Simulation summary

Compound  Symmetry  Case  Method  Result
huntite-type Al3B4ErO12  -  neutral boron vacancy (V_B) (site 1 of 2), 40-atom cell  HSE06  net μ_spin per cell 9 μ_B; maximum site-projected spin moment 2.976 μ_B
AlAs2Ga4P3 (11-20)  R3m, No. 160  3.9 Å film  HISS+SOC  calculated band gap 2.8 eV